DFT results

amorphous InGaZnO4 of low density (5.53 g/cm³), O atom (neighbours Zn at 1.89 Å (which has 4 O), Zn at 1.94 Å (4 O), In at 2.19 Å (6 O), In at 2.21 Å (5 O)), defect-free, quenched sample 5, 1 eV broadening, energy scale calibrated to ZnO's measured peak by r2SCAN with half a core hole (remark: such values missed their lab check; a learned potential made the glass) => photon energy at which the O K-edge absorption cross section first reaches 0.25 Mb 531.52 eV, centroid energy of the O K-edge absorption spectrum between 528 and 548 eV 538.89 eV, location of the 1st of 3 maxima in the O K-edge absorption cross-section 534.4 eV, energy of the 2nd of 3 peaks in the O K-edge XANES 537.2 eV, O K-edge absorption peak energy (3rd of 3 peaks) 541.2 eV
amorphous Ga-Zn oxide (Ga:Zn = 5:1), O atom (neighbours Ga at 1.86 Å (which has 5 O), Ga at 1.87 Å (5 O), Ga at 2.06 Å (5 O), Zn at 2.43 Å (5 O)), defect-free, quenched sample 5, 1 eV broadening, energy scale calibrated to ZnO's measured peak by LAK with a full core hole on r2SCAN geometries (remark: such values missed their lab check; a learned potential made the glass) => photon energy at which the O K-edge absorption cross section first reaches 0.25 Mb 532.43 eV, centroid energy of the O K-edge absorption spectrum between 528 and 548 eV 539.03 eV, location of the 1st of 2 maxima in the O K-edge absorption cross-section 534.0 eV, energy of the 2nd of 2 peaks in the O K-edge XANES 541.1 eV
a-In–Ga–Zn–O with cation ratio In:Ga:Zn = 3:2:1, O atom (neighbours Ga at 1.84 Å (which has 4 O), Ga at 1.92 Å (5 O), In at 2.08 Å (6 O)), melt-quench model no. 3, without defects, 1 eV smearing, energy calibration from the experimental ZnO peak position by r2SCAN with a full core hole (remark: such values missed their lab check; a learned potential made the glass) => photon energy at which the O K-edge absorption cross section first reaches 0.25 Mb 532.17 eV, centroid energy of the O K-edge absorption spectrum between 528 and 548 eV 538.86 eV, location of the 1st of 4 maxima in the O K-edge absorption cross-section 534.0 eV, energy of the 2nd of 4 peaks in the O K-edge XANES 536.2 eV, O K-edge absorption peak energy (3rd of 4 peaks) 538.4 eV, O K-edge XAS peak position (4th of 4 peaks) 541.7 eV
amorphous indium gallium oxide with an atomic In:Ga ratio of 2:1, O atom (neighbours Ga at 1.86 Å (which has 4 O), In at 2.16 Å (6 O), In at 2.16 Å (6 O)), quench 1, defect-free, rearranged to lower energy, 1 eV broadening, energies calibrated to expt. ZnO peak by LAK with a full core hole on r2SCAN geometries (remark: such values missed their lab check; a learned potential made the glass) => photon energy at which the O K-edge absorption cross section first reaches 0.25 Mb 531.38 eV, centroid energy of the O K-edge absorption spectrum between 528 and 548 eV 538.79 eV, location of the 1st of 5 maxima in the O K-edge absorption cross-section 533.0 eV, energy of the 2nd of 5 peaks in the O K-edge XANES 538.0 eV, O K-edge absorption peak energy (3rd of 5 peaks) 541.0 eV, O K-edge XAS peak position (4th of 5 peaks) 543.7 eV
amorphous indium zinc oxide with an atomic In:Zn ratio of 1:5, O atom (neighbours Zn at 1.88 Å (which has 4 O), Zn at 1.90 Å (4 O), Zn at 1.94 Å (4 O)), melt-quench model no. 6, without defects, 1 eV smearing, energy calibration from the experimental ZnO peak position by LAK with a full core hole on r2SCAN geometries (remark: such values missed their lab check; a learned potential made the glass) => photon energy at which the O K-edge absorption cross section first reaches 0.25 Mb 531.40 eV, centroid energy of the O K-edge absorption spectrum between 528 and 548 eV 538.43 eV, location of the 1st of 3 maxima in the O K-edge absorption cross-section 534.6 eV, energy of the 2nd of 3 peaks in the O K-edge XANES 537.7 eV, O K-edge absorption peak energy (3rd of 3 peaks) 540.2 eV
amorphous In-Ga oxide (In:Ga = 1:2), O atom (of a hydroxyl; neighbours Ga at 1.87 Å (which has 5 O), In at 2.18 Å (6 O); H at 0.984 Å; 0.98 Å from the defect) at interstitial H (charge +1; as a hydroxyl; nearest metals Ga at 2.5 Å, Ga at 2.6 Å, In at 2.7 Å, Ga at 2.7 Å and In at 2.9 Å), 1 eV broadening, energy scale calibrated to ZnO's measured peak by LAK with a full core hole on r2SCAN geometries (remark: such values missed their lab check; a learned potential made the glass; includes a lasting rearrangement of the glass) => photon energy at which the O K-edge absorption cross section first reaches 0.25 Mb 533.49 eV, centroid energy of the O K-edge absorption spectrum between 528 and 548 eV 539.94 eV, location of the 1st of 4 maxima in the O K-edge absorption cross-section 534.6 eV, energy of the 2nd of 4 peaks in the O K-edge XANES 536.6 eV, O K-edge absorption peak energy (3rd of 4 peaks) 539.6 eV, O K-edge XAS peak position (4th of 4 peaks) 543.8 eV